Sm4Ge3S12 in R3c; r2SCAN meta-GGA; specific heat c_v at 298 K: 0.355 J/(g K)